Calculated properties

hydroxylated monoclinic-phase ZrO2 (-111), bridging OH site density 4.5 per nm², reaction O-Hf(NEtMe)3* + H2O → O-Hf(NEtMe)2(OH)* + HNEtMe (co-reactant's ligand exchange; following O-H* + Hf(NEtMe)4 → O-Hf(NEtMe)3* + HNEtMe; the grafted Hf is bonded to two O of the surface), 1.33 nm² cell | r2SCAN+rVV10 | Hf-O bond length of the newly formed bond in the product 1.95 Å
α-cristobalite SiO2(101) with 4.9 Q3 silanols (single Si-OH) per nm², reaction O-Hf(C5H5)(NMe2)2* + H2O2 → O-Hf(C5H5)(NMe2)(OOH)* + HNMe2 (co-reactant's ligand exchange; following O-H* + HfCp(NMe2)3 → O-Hf(C5H5)(NMe2)2* + HNMe2; the grafted Hf is bonded to one O of the surface), 1.63 nm² cell | r2SCAN+rVV10 | Hf-O bond length of the newly formed bond in the product 1.96 Å | H-O bond length of the newly formed bond in the product 0.98 Å
β-Si3N4(0001) surface terminated with 6.0 OH nm⁻² and 6.0 NH nm⁻², reaction O-H* + Hf(MeCp)2Me2 → O-Hf(MeCp)2Me* + CH4 (Hf(MeCp)2Me2 = dimethylbis(methylcyclopentadienyl)hafnium), 1.50 nm² cell | r2SCAN+rVV10 (remark: the slab has a lower form) | length of the new Hf-O bond in the product 2.04 Å